Ru(acac) adsorbed on Al-terminated RuAl(100) precovered with 13.6 O per nm², 1.61 nm² cell, acac: acetylacetonate / optB88-vdW//rev-vdW-DF2 (remark: the same calculation in rev-vdW-DF2 missed its lab check on clean surfaces; the surface itself rearranges; the layer rearranges into a lower form than its reference; an adsorbed atom has sunk below the surface; the layer has a lower arrangement that the search missed; the search may have missed a lower arrangement of the layer; may include a further rebuilding of the surface) / formation energy relative to Ru(s), CH4(g), H2O(g) and H2(g) 3.39 eV
F_i in a-Ga-Zn-O (Ga:Zn = 1:1), site where it relaxes to a fluoride ion in the -1 charge state, F coordinated to Ga (1.88 Å) and Zn (2.14 Å), Fermi level at the CBM, relative to ½F2 / HSE06 (relaxed in HSE06) (remark: a learned potential made the glass; not checked against measurements; one site in one model) / formation energy at charge -1 -3.57 eV
O interstitial in amorphous InGaZnO4, at a site where it rests at charge 0 as a peroxide ion, with O bonded to Ga at 1.86 Å, and O bonded to Zn at 2.01 Å, In at 2.15 Å, Fermi level at the conduction band minimum, against ½O2 / hybrid DFT (HSE06) (remark: a learned potential made the glass; not checked against measurements, and a related check on crystals missed; one site in one model; includes a lasting rearrangement of the glass) / formation energy at charge -2 -1.43 eV
interstitial O near the interface of Hf0.5Zr0.5O2/SiO2 on Si(001), 0.6 Å into the Si from interface 1, the upper (001) face of Si against SiO2, bonded to 2 Si at charge 0, Fermi level at the VBM of Si, against O2 molecules / HISS (remark: one site in one model; the defect moves or rebonds away from this site; not converged with the cell's size; not checked against measurements) / formation energy of the defect with charge q = 0 -4.80 eV
interstitial-type O defect near the interface of an orthorhombic Hf0.5Zr0.5O2(100) layer on non-crystalline SiO2, 1.0 Å into the amorphous SiO2 from interface 2, bonded to 1 O at charge +2, bonded to 1 Hf + 1 Si at charge -2, Fermi level at the VBM of orthorhombic Hf0.5Zr0.5O2, against O2 molecules / DFT (r2SCAN) (remark: one site in one model; includes a wider rearrangement of the stack; the defect moves or rebonds away from this site; its depth differs with its charge; not checked against measurements) / formation energy of the defect with charge q = +2 -2.74 eV / formation energy of the defect with charge q = -1 2.55 eV / formation energy of the defect with charge q = -2 3.38 eV
AlCl4(ads) on Ni2Al3(10-11) with Al termination / rev-vdW-DF2 (remark: this method missed its lab check; some starts fell apart, so it may be short-lived) / formation energy with Al(s), HCl(g) and H2(g) as reference states -6.86 eV
Al(N(CH3)2)2Cp adsorbed on Al/Cu-terminated η2-CuAl(001) (axes b < c < a) / rev-vdW-DF2 (remark: this method missed its lab check; an adsorbate's ring lies on the surface, and has nearly left its metal) / ΔE_f (reference: Al(N(CH3)2)2Cp gas) -3.23 eV / formation energy relative to Al(s), CH4(g), NH3(g) and H2(g) 6.00 eV
Sn substituting for Ga near the a-Al2O3/a-InGaZnO4 interface, 0.4 Å into the amorphous InGaZnO4 from interface 2, at a site bonded to 5 O, Fermi level at the VBM of amorphous InGaZnO4, against grey Sn and α-Ga / DFT (r2SCAN) (remark: one site in one model; not checked against measurements) / formation energy of the defect with charge q = +1 -0.92 eV
OH adsorbed on Rh(211) precovered with 2.8 CH2CHCH2 per nm², 1.07 nm² cell / RPBE//rev-vdW-DF2 (remark: the same calculation in rev-vdW-DF2 missed its lab check on clean surfaces) / formation energy referenced to gas-phase H2O and H2 0.34 eV / weakening of adsorption relative to the clean surface (positive if weaker) 0.54 eV
SiH3 adsorbed on Si-terminated IrSi(011) (axes b < a < c) precovered with 5.7 F per nm², 1.57 nm² cell / optB88-vdW//rev-vdW-DF2 (remark: the same calculation in rev-vdW-DF2 missed its lab check on clean surfaces; the surface itself rearranges; the layer rearranges into a lower form than its reference; an adsorbed state may be short-lived) / formation energy referenced to gas-phase SiH4 and H2 -1.43 eV
adsorbed Al(CH3)2 on CoAl(110) (mixed Al/Co termination, CO precoverage 6.6 nm⁻²), supercell area of 0.91 nm² / r²SCAN+rVV10//rev-vdW-DF2 (remark: the same calculation in rev-vdW-DF2 missed its lab check on clean surfaces; the slab's lower magnetic state isn't used) / formation energy with Al(s), CH4(g) and H2(g) as reference states -0.18 eV
atomic H on RhSi(011) (MnP prototype, axes b < a < c, Si-terminated) precovered with 6.3 Cl per square nanometre, supercell area of 1.58 nm² / rev-vdW-DF2 (remark: this method missed its lab check on clean surfaces) / formation energy E_f with respect to gaseous H2 -0.39 eV / weakening of adsorption relative to the clean surface (positive if weaker) -0.10 eV
Cu(P(CH3)3)Cp adsorbed on Al-terminated θ-CuAl2(001) precovered with 15.9 Al per nm², supercell area of 1.83 nm² / RPBE//rev-vdW-DF2 (remark: the same calculation in rev-vdW-DF2 missed its lab check on clean surfaces) / formation energy (against Cu(P(CH3)3)Cp(g)) -0.56 eV / weakening of adsorption relative to the clean surface (positive if weaker) -0.09 eV
Ir(C2H4) adsorbed on the Ir(111) surface precovered with 5.8 × 10^14 N atoms/cm², supercell area of 1.03 nm² / optB88-vdW//rev-vdW-DF2 (remark: the same calculation in rev-vdW-DF2 missed its lab check on clean surfaces) / formation energy with Ir(s), CH4(g) and H2(g) as reference states 2.48 eV / weakening of adsorption relative to the clean surface (positive if weaker) 0.44 eV
CH adsorbed on the silicon-terminated (112) face of tetragonal WSi2 already carrying 14.5 silicon adatoms per square nanometer, supercell area of 1.24 nm² / RPBE//rev-vdW-DF2 (remark: the same calculation in rev-vdW-DF2 missed its lab check on clean surfaces; the search may have missed a lower arrangement of the layer) / formation energy referenced to gas-phase CH4 and H2 0.82 eV
Zr(cyclo[C(CH2)CHCHCHCH])(MeCp) adsorbed on Si-terminated ZrSi2(021) (axes c < a < b) / r²SCAN+rVV10//rev-vdW-DF2 (remark: the same calculation in rev-vdW-DF2 missed its lab check) / formation energy with Zr(s), CH4(g) and H2(g) as reference states 10.35 eV